Computed values

With HSE06 on r2SCAN geometries, we obtain for a Ga atom (bonded to 4 O at 1.81 to 1.93 Å) in low-density amorphous structure of InGaZnO4 at 4.75 grams per cubic centimetre (non-defective cell, melt-quench realization 4) (remark: such values missed their lab check; a learned potential made the glass) a quadrupole coupling C_Q of ⁷¹Ga of 27.8 MHz.
With r2SCAN+rVV10, we obtain for the etch step HCl(g) → Cl (on 1 Ti) + H (on 1 O) (HCl splitting its H-Cl bond, starting over Ti and O) on hydroxylated anatase TiO2 (001) surface, 4.7 terminal OH nm⁻² (surface area of 1.28 nm² per cell) (remark: not checked against measurements) an activation barrier (from the adsorbed state) of 0.19 eV, a transition-state energy (relative to the separated reactants) of -0.09 eV, a reverse barrier of 0.36 eV and an overall barrier (largest rise from any state to a later one) of 0.19 eV.
Calculations on an O vacancy neighboring Ge substituting for Si (VO–GeSi) in low quartz (silicon(IV) oxide) (charge +1, spin 1/2, about C1 symmetry, nucleus: O with 1 Si at 1.61 Å and 1 Ge at 1.75 Å, 1.75 Å from the atom with the most spin, the 3rd highest in isotropic coupling's size of 3 such) with HSE06 (remark: this charge is never the stable one) yield a principal ¹⁷O hyperfine value (smallest in size) of -18.7 MHz, a principal ¹⁷O hyperfine value (middle in size) of -19.0 MHz, a principal ¹⁷O hyperfine value (largest in size) of -84.0 MHz and a core-polarization part of the isotropic ¹⁷O hyperfine coupling of 17.3 MHz.
With r2SCAN on HSE06 geometries, we obtain for Ni substituting for Hf (NiHf) in m-hafnium(IV) oxide (charge +1, spin 1/2, about C1 symmetry, nucleus: O with 1 Ni at 1.85 Å and 2 Hf at 2.10 to 2.14 Å, 2.55 Å from the atom with the most spin) (remark: a lower, rearranged state exists; the ground state is unsure) a quadrupole coupling eQVzz/h of ¹⁷O of -7.68 MHz and a net spin on the atom (in its Voronoi cell) of 0.048 electrons.